Calculations on Rb₃CuNi₂F₉ (rubidium copper nickel fluoride) (C2/m, #12) with r2SCAN+U yield a mean electron effective mass of 4.40 electron masses. With DFT (r2SCAN), we obtain for KAm₂NbO₆ (potassium americium niobium oxide) (C2/m, #12) a mean electron effective mass of 9.50 electron masses. Calculations on Cs₂TlGaCl₆ (cesium thallium gallium chloride) (Fm-3m, #225) with r2SCAN+rVV10 yield a mean electron effective mass of 0.39 electron masses. With DFT (r2SCAN), we obtain for Rb3TlPu2O9 (P-3m1) a mean electron effective mass of 3.90 electron masses. Calculations on LiSiS2 (P2/m) with DFT (r2SCAN) yield a mean electron effective mass of 0.40 electron masses. With r2SCAN+rVV10, we obtain for C₂Cl₆ (Pnma, #62) a mean electron effective mass of 2.40 electron masses. With r2SCAN+rVV10, we obtain for RbNaSrCl₄ (rubidium sodium strontium chloride) (P2₁/m, #11) a mean electron effective mass of 0.48 electron masses. With r2SCAN+U+rVV10, we obtain for NiO₂ (nickel oxide) (R-3m, #166) a mean electron effective mass of 1.10 electron masses. Calculations on NpH₂F₄ (P2/m, #10) with r2SCAN+rVV10 yield a mean electron effective mass of 9.50 electron masses. Calculations on Sr2GdNbO6 (P21/c) with DFT (r2SCAN) yield a mean electron effective mass of 0.92 electron masses. Calculations on SnSCNF (Pnma, #62) with r2SCAN+rVV10 yield a mean electron effective mass of 0.87 electron masses. With DFT (r2SCAN), we obtain for FrAgF6 (R-3m) a mean electron effective mass of 3.50 electron masses. Calculations on Rb₂BaNpTe₄ (rubidium barium neptunium telluride) (P2/m, #10) with r2SCAN+rVV10 yield a mean electron effective mass of 5.60 electron masses. Calculations on LiTlPdF₆ (lithium thallium palladium fluoride) (P4₂nm, #102) with DFT (r2SCAN) yield a mean electron effective mass of 0.73 electron masses. With r2SCAN+rVV10, we obtain for PdTeI₂ (P-1, #2) a mean electron effective mass of 0.42 electron masses. With r2SCAN+U, we obtain for Ce₂Ge₃O₉ (P-1, #2) a mean electron effective mass of 0.55 electron masses.